Formula	Space group	Functional	Elastic shear modulus [GPa]	Young modulus [GPa]
Sc4SiS2	#36	r2SCAN meta-GGA	47	119